First-principles data

[r²SCAN-D4//PBE0-D3(BJ)] gas-phase reaction TaMeCl4 → TaCl4 + Me: BDE_298 = 217.7 kJ mol⁻¹
[BEEF-vdW on rev-vdW-DF2 geometries] bare Co(0001), ordered monolayer of the carboxylic acid C13H26O2 (R-COOH → RCOO* + ½ H2, R = dodecyl), 3.81 molecules per nm², 1 per cell (remark: not checked against measurements): average reaction energy per adsorbate (uncoated surface and gas as reference, negative = favourable) = -1.61 eV, surface work function prior to functionalisation = 5.14 eV
[CCSD(T)//ωB97X-D3(BJ)] abstraction reaction AlH(CH3)2 + Cl → AlH(CH2)(CH3) + HCl in the gas phase (remark: the same calculation in ωB97M-V missed its lab check on activation energies; the saddle lies below the separated products): enthalpic barrier at 298 K from infinitely separated reactants along the doublet reaction path = -34.5 kJ mol⁻¹
[transition-state theory on optB88-vdW//r²SCAN+rVV10] a-Al2O3 slab with 7.2 surface OH per nm², bis(cyclopentadienyl)dihydridomolybdenum adsorbed, surface cell area 1.11 nm² (remark: not checked against measurements; one patch of a glass that a learned potential made; the slab has a lower form): Arrhenius E_des for intact molecular desorption at 250 °C = 1.14 eV, log10(k_des/s⁻¹) for molecular desorption at 150 °C = 3.8, log10(k_des/s⁻¹) for molecular desorption at 250 °C = 6.4, log10(k_des/s⁻¹) for molecular desorption at 350 °C = 8.1, log10(k_des/s⁻¹) for molecular desorption at 450 °C = 9.4
[scalar-relativistic r²SCAN] free pair of neutral xenon and hafnium atoms, lowest-energy electronic solution found, interaction potential in units of the bare nucleus–nucleus Coulomb energy (remark: not checked against measurements; lacks spin-orbit coupling, which matters here): screening function φ(3.25 Å) = 6.73e-06, screening function φ(3.5 Å) = 3.82e-06
[r²SCAN+rVV10] O2 on amorphous Si2N2O with 1.7 NH2/nm², 3.4 OH/nm² and 3.4 NH/nm², associative (non-dissociative) adsorption at 0.85 nm⁻² (remark: not checked against measurements; one small patch, and a learned potential made the glass; the surface is metastable, as it has a lower form; at best metastable, as a reacted form is lower in r2SCAN+rVV10): adsorption energy, negative when adsorption is favourable = -0.18 eV
[r²SCAN+rVV10] SiO2(101) (α-cristobalite, OSiMe3: 2.4 nm⁻², OH: 2.4 nm⁻²), surface O atom (bonded to H and Si, and to Zr of the adsorbate; 3.4 Å below the adsorbate-free surface's top heavy atom) beside intact adsorbed ZrCl4, adsorbed at an areal density of 0.61/nm² (remark: one of several forms of this termination): bond length d(O-H) = 0.97 Å, bond length d(O-Si) = 1.68 Å, bond length between surface O and adsorbate Zr = 2.31 Å
[LAK on r²SCAN geometries] amorphous InGaZnO4, O atom (bonded to 1 In, 1 Ga and 1 Zn; 3.14 Å from the defect) at an O vacancy holding one H (charge -1; as H on metal; the missing O was bonded to 1 In, 1 Ga and 1 Zn; nearest metals Zn at 2.0 Å, In at 2.1 Å, Ga at 2.2 Å, Ga at 2.6 Å and Ga at 2.9 Å) (remark: such values missed their lab check; a learned potential made the glass; it may ionize in a larger cell; metals trap two of the electrons, and in HSE06 such forms are almost never as stable as charge +1): ¹⁷O quadrupolar coupling constant C_Q = 4.38 MHz
[DFT-HSE06] Se-substitutional Pt in freestanding ML 1T-PtSe2 (remark: depends on the cell's size; a hybrid suits the metal reservoir poorly; not checked against measurements): formation energy when neutral (from fcc Pt and solid Se) = 1.72 eV, formation energy of the neutral defect under Pt-rich conditions = 0.95 eV, formation energy of the neutral defect under Se-rich conditions = 3.28 eV
[r²SCAN+rVV10//rev-vdW-DF2] reaction Ru(cymene)(chd)(g) + 21 CH3OH(g) → Ru(s) + 21 HCHO(g) + 16 CH4(g), chd: 1,3-cyclohexadiene, cymene: p-cymene (remark: this method missed its lab check, putting depositions too far uphill): reaction energy (electronic) = 10.09 eV, Gibbs free energy of reaction at 200 °C and 1 bar partial pressure of each gas = -2.63 eV, Gibbs free energy of reaction at 300 °C and 1 bar partial pressure of each gas = -4.71 eV, Gibbs free energy of reaction at 400 °C and 1 bar partial pressure of each gas = -6.78 eV
[r²SCAN+rVV10 on rescaled r²SCAN geometries] Mo (No. 229), migration of the P interstitial (remark: not checked against measurements; the barrier differs much at the rougher settings that chose the path): migration energy for three-dimensional diffusion excluding zero-point energy = 0.33 eV, activation energy for three-dimensional migration including r2SCAN zero-point energy = 0.31 eV
[transition-state theory on rev-vdW-DF2//r²SCAN+rVV10] bare (100) face of TiN, tricarbonyl(trimethylenemethane)ruthenium adsorbed on a full inhibitor layer of HCOOH (bound by HCOOH → CHO2* + ½ H2; 5.6 per nm²), less one molecule per cell,, surface cell area 1.78 nm² (remark: not checked against measurements; with estimated vibrations): Arrhenius E_des for intact molecular desorption at 250 °C = 0.85 eV, log10(k_des/s⁻¹) for molecular desorption at 150 °C = 9.2, log10(k_des/s⁻¹) for molecular desorption at 250 °C = 11.2, log10(k_des/s⁻¹) for molecular desorption at 350 °C = 12.5